Relaxed structures from a DFT study of CN adsorbed on Rh(100)

They can include metastable forms and reference structures, such as a clean host or a free molecule. Learned potentials proposed many of the starting structures, and made any amorphous part.

A slab (CNRh80), relaxed in rev-vdW-DF2 with the first 48 atoms held:
82
Lattice="10.7803 0 0 0 10.7803 0 0 0 22.5" pbc="T T F"
Rh 0 0 6
Rh 2.695 0 6
Rh 5.39 0 6
Rh 8.085 0 6
Rh 0 2.695 6
Rh 2.695 2.695 6
Rh 5.39 2.695 6
Rh 8.085 2.695 6
Rh 0 5.39 6
Rh 2.695 5.39 6
Rh 5.39 5.39 6
Rh 8.085 5.39 6
Rh 0 8.085 6
Rh 2.695 8.085 6
Rh 5.39 8.085 6
Rh 8.085 8.085 6
Rh 1.347 1.347 7.906
Rh 4.043 1.347 7.906
Rh 6.738 1.347 7.906
Rh 9.433 1.347 7.906
Rh 1.347 4.043 7.906
Rh 4.043 4.043 7.906
Rh 6.738 4.043 7.906
Rh 9.433 4.043 7.906
Rh 1.347 6.738 7.906
Rh 4.043 6.738 7.906
Rh 6.738 6.738 7.906
Rh 9.433 6.738 7.906
Rh 1.347 9.433 7.906
Rh 4.043 9.433 7.906
Rh 6.738 9.433 7.906
Rh 9.433 9.433 7.906
Rh 0 0 9.811
Rh 2.695 0 9.811
Rh 5.39 0 9.811
Rh 8.085 0 9.811
Rh 0 2.695 9.811
Rh 2.695 2.695 9.811
Rh 5.39 2.695 9.811
Rh 8.085 2.695 9.811
Rh 0 5.39 9.811
Rh 2.695 5.39 9.811
Rh 5.39 5.39 9.811
Rh 8.085 5.39 9.811
Rh 0 8.085 9.811
Rh 2.695 8.085 9.811
Rh 5.39 8.085 9.811
Rh 8.085 8.085 9.811
Rh 4.043 1.348 11.729
Rh 9.433 1.336 11.732
Rh 1.342 1.352 11.736
Rh 6.743 1.352 11.736
Rh 1.344 4.046 11.739
Rh 4.043 4.044 11.736
Rh 6.741 4.046 11.739
Rh 9.433 4.037 11.733
Rh 1.352 6.741 11.718
Rh 4.043 6.736 11.731
Rh 6.733 6.741 11.718
Rh 9.433 6.741 11.73
Rh 1.349 9.432 11.726
Rh 4.043 9.431 11.723
Rh 6.736 9.432 11.726
Rh 9.433 9.43 11.729
Rh 2.705 2.687 13.549
Rh 5.38 2.687 13.549
Rh 0.011 8.094 13.549
Rh 8.074 8.094 13.549
Rh 0.007 10.757 13.55
Rh 8.078 10.757 13.55
Rh 0.052 2.646 13.644
Rh 8.033 2.646 13.644
Rh 0.025 5.428 13.649
Rh 2.703 5.4 13.554
Rh 5.382 5.4 13.554
Rh 8.06 5.428 13.649
Rh 2.696 8.084 13.551
Rh 5.389 8.084 13.551
Rh 2.697 10.776 13.553
Rh 5.388 10.776 13.553
C 9.433 4.387 14.662
N 9.433 3.2 15.107
